Computed values

Ag<sub>2</sub>NpSe<sub>4</sub>Tl<sub>2</sub> in C2/m; r2SCAN+rVV10; zz component of the Tl electric-field-gradient tensor in its principal axis system: -3.95 ×10²¹ V/m²; asymmetry parameter η of the Tl EFG tensor: 0.11; zz component of the Ag electric-field-gradient tensor in its principal axis system: 0.82 ×10²¹ V/m²; asymmetry parameter η of the Ag EFG tensor: 0.19
CrGaO<sub>6</sub>Pt in P4<sub>2</sub>nm; DFT (r2SCAN); d(log moment)/d(log volume): 1.68; bulk modulus: 240 GPa
As<sub>4</sub>BrFrO<sub>6</sub> in P6/mmm; r2SCAN+rVV10 shifted to the HSE06 gap; lowest photon energy with direct absorption coefficient α<sub>dir</sub> ≥ 1 μm⁻¹: 4.61 eV; computed offset of the absorption onset above the band gap: 0.37 eV; lowest photon energy with direct absorption coefficient α<sub>dir</sub> ≥ 10 μm⁻¹: 4.68 eV; direct optical absorption coefficient α at λ = 589 nm: 0.00 per μm; η<sub>max</sub> of an ideal 0.5 μm thick solar cell (direct transitions only): 0.0 %
La<sub>6</sub>SSb<sub>2</sub>Te<sub>3</sub> in C2/m; r2SCAN+rVV10; K<sub>0</sub>: 61 GPa
C<sub>10</sub>H<sub>8</sub>N<sub>2</sub>O<sub>4</sub>Zn in P-1; r2SCAN+rVV10 shifted to the HSE06 gap; lowest photon energy with direct absorption coefficient α<sub>dir</sub> ≥ 1 μm⁻¹: 3.87 eV; computed offset of the absorption onset above the band gap: 0.00 eV; lowest photon energy with direct absorption coefficient α<sub>dir</sub> ≥ 10 μm⁻¹: 4.05 eV; direct optical absorption coefficient α at λ = 589 nm: 0.00 per μm; η<sub>max</sub> of an ideal 0.5 μm thick solar cell (direct transitions only): 0.1 %
Ag<sub>3</sub>Cl<sub>2</sub>F<sub>6</sub>Sb in C2/m; r2SCAN shifted to the HSE06 gap; principal refractive index at 589 nm (axis inclined 34° to c): 1.68; refractive index at 589 nm for light polarized along b: 1.74; index of refraction at 38° to the a-axis for a wavelength of 589 nm: 1.77
O-phase AlNbTi<sub>2</sub>; DFT (r2SCAN) (remark: metallic, and in good metals electrons carry most of the heat); K/μ: 2.15; longitudinal elastic wave velocity (v<sub>l</sub>): 6.38 km/s; transverse elastic wave velocity v<sub>t</sub>: 3.41 km/s; Debye velocity: 3.81 km/s; θ<sub>D</sub>: 444 K; minimum phonon thermal conductivity: 1.1 W/mK
BaSi in Pnma; DFT (r2SCAN); average Bader charge of Ba: 1.11 e; average Bader charge of Si: -1.11 e
Cr<sub>4</sub>Cu<sub>2</sub>MgS<sub>8</sub> in R-3m; DFT (r2SCAN); K/μ: 1.78; longitudinal elastic wave velocity (v<sub>l</sub>): 6.47 km/s; transverse elastic wave velocity v<sub>t</sub>: 3.67 km/s; Debye velocity: 4.08 km/s; θ<sub>D</sub>: 474 K; minimum phonon thermal conductivity: 1.2 W/mK
AgMo<sub>2</sub>Pd<sub>6</sub> in P-6m2; DFT (r2SCAN); Mo 4d contribution to N(E<sub>F</sub>) in states per eV per Mo atom: 1.13; Pd 4d contribution to N(E<sub>F</sub>) in states per eV per Pd atom: 0.62; Ag 4d contribution to N(E<sub>F</sub>) in states per eV per Ag atom: 0.038
Pt<sub>6</sub>RhTi in P4/mmm; DFT (r2SCAN); average Bader charge of Ti: 1.69 e; average Bader charge of Rh: 0.25 e; average Bader charge of Pt: -0.32 e
Ni<sub>4</sub>TaZn<sub>5</sub> in P4/mmm; DFT (r2SCAN); ε<sub>2</sub>^inter(0.5 eV): 74; ε<sub>2</sub>^inter(0.75 eV): 62; ε<sub>2</sub>^inter(1 eV): 38; ε<sub>2</sub>^inter(1.25 eV): 29; ε<sub>2</sub>^inter(1.5 eV): 22; ε<sub>2</sub>^inter(2 eV): 14
P<sub>2</sub>S<sub>8</sub>Sr<sub>3</sub> in R-3c; r2SCAN+rVV10; ΔE(VB1–VB2): 0.00 eV
Ca<sub>2</sub>IrMnO<sub>6</sub> in P2<sub>1</sub>/m; r2SCAN+U; atomic volume: 11.4 Å³ per atom
CoIr4 in I4/m; DFT (r2SCAN); single-crystal elastic constant C16: -47.6 GPa
C8H11NO7 in P-1; r2SCAN+rVV10; K<sub>0</sub>: 25 GPa
AuCu<sub>4</sub>Mn in Pmmm; DFT (r2SCAN); formation energy from the elements: -0.02 eV per atom
Ir<sub>2</sub>NbTa in P4/mmm; DFT (r2SCAN); R(450 nm): 59 %; R(550 nm): 53 %; R(633 nm): 47 %; R(650 nm): 46 %
C<sub>2</sub>La<sub>2</sub>Mn in C2/m; DFT (r2SCAN); 5d orbital population per La atom (occupied states): 2.1; 4f orbital population per La atom (occupied states): 0.2; centroid of the occupied La 4f PDOS (E<sub>F</sub> = 0): -1.91 eV; 3d orbital population per Mn atom (occupied states): 5.7; centroid of the occupied Mn 3d PDOS (E<sub>F</sub> = 0): -2.20 eV; 2p orbital population per C atom (occupied states): 3.2
HfNi<sub>2</sub>Si<sub>2</sub> in I4/mmm; DFT (r2SCAN); K<sub>0</sub>: 190 GPa
CuGaIrTa in F-43m; r2SCAN with spin–orbit coupling; valence-band spin splitting: 25 meV; coefficient α of the SOC-induced valence-band spin splitting: 0.22 eV Å; conduction band spin-splitting energy: 0.00 meV
NbCoNiZn in F-43m; DFT (r2SCAN); total magnetic moment per atom: 0.50 μ_B/atom
Ba<sub>6</sub>Bi<sub>2</sub>NP in P2<sub>1</sub>/c; r2SCAN+rVV10; m*<sub>DOS</sub> (electrons): 0.69 m_e; 300 K effective density of conduction-band states N<sub>C</sub>: 1.4e+19 cm⁻³; spacing of the two lowest CBs: 0.07 eV; effective mass (holes): 0.87 m_e; hole density-of-states effective mass: 1.3 m_e; effective density of states for holes at T = 300 K: 3.9e+19 cm⁻³
IrPW in Pnma; DFT (r2SCAN); average QTAIM atomic volume of W: 13.8 Å3; average QTAIM atomic volume of Ir: 16.1 Å3; average QTAIM atomic volume of P: 11.8 Å3
AlHf<sub>2</sub>Zn<sub>3</sub> in Pmm2; DFT (r2SCAN); DOS at the Fermi level (SOC included): 0.40 per eV per atom; spin-orbit-corrected cohesive energy E<sub>coh</sub>: 3.70 eV per atom
S<sub>4</sub>V<sub>2</sub>Zn in Ima2; r2SCAN shifted to the HSE06 gap; index of refraction for a-polarized light (589 nm): 2.67; refractive index at 589 nm for light polarized along b: 3.58; n (E ∥ c, λ = 589 nm): 2.61
GeSiTe<sub>2</sub>Zr<sub>2</sub> in P-4m2; r2SCAN+rVV10; ε<sub>2</sub>^inter(0.5 eV): 53; ε<sub>2</sub>^inter(0.75 eV): 19; ε<sub>2</sub>^inter(1 eV): 9.5; ε<sub>2</sub>^inter(1.25 eV): 9.7; ε<sub>2</sub>^inter(1.5 eV): 9.2; ε<sub>2</sub>^inter(2 eV): 9.9
C12H14N2O2S4 in P21/c; r2SCAN+rVV10; hole effective mass along [001]: 3.1 m_e; hole effective mass along [010]: 9.9 m_e
BaEu<sub>2</sub>O<sub>8</sub>P<sub>2</sub> in R-3m; r2SCAN+U; exchange constant A: 0.07 pJ/m
Cs<sub>3</sub>Mg<sub>2</sub>NaPb<sub>2</sub> in Pm; hybrid DFT (HSE06); computed lowest direct bandgap: 0.54 eV; computed band gap with SOC: 0.08 eV; computed min. direct gap (incl. SOC): 0.34 eV
Co<sub>6</sub>GaV in P4/mmm; DFT (r2SCAN); width of the energy range where the principal components of Re ε differ in sign: 0.00 eV; mean imaginary dielectric constant ε₂ due to interband transitions at wavelengths of 800 to 2500 nm: 54
Ga<sub>6</sub>SnZn<sub>2</sub> in P4/mmm; DFT (r2SCAN); formation energy from the elements: 0.14 eV per atom